[DFT-HSE06] scheelite-type CsTcO4 (space group I41/a), (001) surface, 10.4 Å film: calculated band gap = 5.32 eV
[DFT-r2SCAN] Sc4Al3N7 (space group Cm), neutral Sc vacancy (site 2 of 4), 42-atom cell (remark: doubtful: the moment doesn't fit the electron count, so bands are partly filled on this k-mesh): calculated widest gap near the Fermi level = 0.980 eV, calculated gap between filled and empty levels = 0.000 eV
[DFT-PBEsol] La6CoZn2 (space group P-62m), copper on the zinc site (CuZn), 1 out of 6: density of states within about 0.4 eV of the Fermi level = 1.165 states/eV per atom
[OFR2] Hf2Si (space group I4/mcm), silver on the hafnium site (AgHf), 1 out of 16 (remark: doubtful: it includes the strain energy of another functional's geometry): substitution energy = 2.47 eV